Compound  Symmetry  Case  Functional  Remark  Result  observed
ordered W$_{0.5}$Mo$_{0.5}$S$_{2}$  -  2D slab  GGA-PBE  -  lowest zone-center optical phonon frequency (negative if imaginary) 141.1 cm-1  -
SbAlP2  R3m  -  GGA-PBEsol  -  lowest zone-center optical phonon frequency (negative if imaginary) 47.68 cm-1  -
ordered Ga$_{0.875}$Al$_{0.125}$Bi  P$\bar{4}$m2, No. 115  -  PET-OMat-S (machine-learned potential)  -  lowest zone-center optical phonon frequency (negative if imaginary) 21.51 cm-1  -
CdZnSeTe  R3m, No. 160  -  r2SCAN meta-GGA  -  lowest zone-center optical phonon frequency (negative if imaginary) 39.58 cm-1  -
Ga$_{6}$As$_{5}$Sb  Cm, No. 8  -  PET-OMat-S (machine-learned potential)  -  lowest zone-center optical phonon frequency (negative if imaginary) 42.82 cm-1  -
SnSe  -  2D slab, +4.8% equibiaxial in-plane strain  DFT-LDA  -  lowest zone-center optical phonon frequency (negative if imaginary) 49.20 cm-1  -
Cr$_{6}$CoCu  P$\bar{6}$m2, No. 187  -  MACE-MPA-0 (machine-learned potential)  -  lowest zone-center optical phonon frequency (negative if imaginary) -74.89 cm-1  -
BCT-ZnO  -  +3% (001) biaxial strain  GGA-PBEsol  doubtful  lowest zone-center optical phonon frequency (negative if imaginary) 62.54 cm-1; ⟨ε$_{∞}$⟩ 5.689; n$_{∞}$ (orientational average) 2.385  unstrained ZnO (wurtzite, P63mc): electronic permittivity = 3.75; unstrained ZnO (zincite, P63mc): refractive index = 2